Simulation summary

At the OFR2 level, Al substituting for Ge (site 3 of 3) in SnGe3 in R-3m (16.7% Al) shows an electronic DOS in a window of about ±0.4 eV centered on the Fermi energy of 0.212 states/eV per atom. According to HSE, a double perovskite ReInSr2O6(010) slab (8.6 Å thick) has an electron affinity χ of 3.33 eV. At the PET-OMat-S (machine-learned potential) level, Rh2CuAl3 in P4/mmm shows an incompressibility of 158 GPa. According to HSE, Pt4AgCu5 in P4/mmm (remark: doubtful: it includes the strain energy of another functional's geometry) has a ΔH_f of -0.14 eV per atom. At the r2SCAN+SOC level, an AlPd6Ba2Sb(11-20) slab in R-3m (13.7 Å thick) (remark: doubtful: the cells may differ in a second way, such as a distortion that only some of them made, so their differences needn't come from the stated change) shows an electron work function of 3.92 eV. At the r²SCAN level, a neutral manganese-on-iron antisite defect in Ni2FeMn in P4/mmm (32-atom host supercell) shows a mean radial shift ⟨Δr⟩ of the defect's first neighbours (negative if inward) of 0.018 Å and a maximum host-atom displacement Δr_max of 0.028 Å. At the r²SCAN level, a substitutional iron impurity at the rhodium site (site 2 of 2) in Rh2SrP2 in P3221 (1 in every 12 substituted) shows a lattice constant a of 6.678 Å, a c-axis lattice parameter of 7.049 Å, an average bond length at the dopant site (4 nearest neighbors) of 2.175 Å and a volume change per atom of -1.272 %. At the GGA-PBEsol level, the (010) surface of Cs2BaI4 in C2/m (7.6 Å film) shows a calculated band-gap energy of 3.01 eV. According to MACE-MPA-0 (machine-learned potential), a Zn2Ag2TeO6(010) slab in C2/m (13.8 Å thick) has an E_surf of 0.49 J m-2. At the HSE level, a HgSb2(110) slab in I41/amd (8.2 Å thick) shows an electron affinity χ of 3.68 eV. According to HSE, Zn substituting for Mg in MgCu5 in F-43m (1 in 4) has an electronic DOS in a window of about ±0.4 eV centered on the Fermi energy of 0.260 states/eV per atom. At the r²SCAN level, a substitutional tungsten impurity at the tantalum site (site 1 of 3) in Nb2Ta3TiC3 in P3m1 (1 in every 12 substituted) shows an energy of substitution of 0.62 eV. According to r2SCAN+rVV10, a substitutional chromium impurity at the nickel site in NiNa2O2 in Cmc21 (1 in every 6 substituted) has a total spin moment per cell of 4 Bohr magnetons and a maximum local spin moment of 3.000 Bohr magnetons. According to r²SCAN, a neutral Hf-on-Sc antisite in Sc2HfPt9 in P4/mmm (24-atom cell) has a mean radial shift ⟨Δr⟩ of the defect's first neighbours (negative if inward) of -0.004 Å and a maximum host-atom displacement Δr_max of 0.020 Å. At the DFT-LDA level, a substitutional nickel impurity at the aluminum site (site 2 of 2) in Al2IrLa in R3m (1 in every 16 substituted) (remark: doubtful: it includes the strain energy of another functional's geometry) shows an energy of substitution of 0.32 eV. At the PET-OMAD-S (machine-learned potential) level, LuInTeSe in Cm shows an incompressibility of 26 GPa. According to r2SCAN+D3(BJ)-ATM, CaPdSeO6 in P312 has a cell volume per atom of 12.0 Å^3/atom. According to rVV10, a neutral Se vacancy (site 3 of 5) in Sn3GeS3Se5 in P3m1 (48-atom cell, from the pure elements) has a formation energy of 0.92 eV. According to GGA-PBEsol, ZrSc4 in I4/m has a cell volume per atom of 23.1 Å^3/atom. According to DFT-LDA, As substituting for Te (site 2 of 3) in Cd3SeTe2 in C222 (12.5% As) has a calculated maximum bandgap in the neighbourhood of the Fermi energy of 0.425 eV and a calculated gap between the highest occupied and lowest unoccupied levels of 0.000 eV. At the HSE level, a neutral vacancy on the tellurium sublattice in a sheet of ordered MoSe1.5Te0.5 (36-atom host supercell) shows a thickness between the outermost atoms of 3.659 Å, a mean radial shift ⟨Δr⟩ of the defect's first neighbours (negative if inward) of -0.045 Å and a maximum host-atom displacement Δr_max of 0.163 Å. According to r2SCAN+rVV10, Hf3Te2 in I4/mmm has a cell volume per atom of 24.8 Å^3/atom. At the HSE level, a substitutional silicon impurity at the germanium site (site 2 of 3) in ordered Sn0.4Ge0.6 in C2/m (1 in every 18 substituted) (remark: doubtful: the average over energy may be far from the value at the Fermi level itself, and can even change the other way) shows an electronic DOS in a window of about ±0.4 eV centered on the Fermi energy of 0.045 states/eV per atom. According to HSE12+SOC, RhFeTi4 in P4/mmm has a calculated band-gap energy of 0.00 eV. At the BEEF-vdW level, an AlCu2Hf(10-10) slab in P63/mmc (7.2 Å thick) shows an electronic DOS in a window of about ±0.2 eV centered on the Fermi energy of 0.548 states/eV per atom. According to r2SCAN+SOC, a LuO2(010) slab in C2/m (5.3 Å thick) has an electron affinity χ of 1.49 eV. According to GGA-PBEsol, a substitutional germanium impurity at the aluminum site in Al2CuRu in Fm-3m (1 in every 16 substituted) has an energy of substitution of 1.13 eV. According to r²SCAN, an AuNbHf(100) slab in P4/nmm (3.4 Å thick) has an E_surf of 2.11 J m-2. At the MS-B86bl level, an Al2IrTi(100) slab in I-4m2 (7.8 Å thick) shows an electron work function of 4.23 eV. According to HSE12s, a GaCu4Y5(110) slab in P4/mmm (7.3 Å thick) has an electronic DOS in a window of about ±0.2 eV centered on the Fermi energy of 0.738 states/eV per atom. At the PBEsol+DMFT level, Fe substituting for Co in Heusler HfCo2Sn in Fm-3m (1 in 16) shows a highest long-lived on-site d-electron moment in the paramagnetic (PM) phase of 0.835 Bohr magnetons and a largest instantaneous d-electron local moment of 1.814 Bohr magnetons. At the TM level, MoHfSi4 in P4/mmm shows a ΔH_f of -0.61 eV per atom.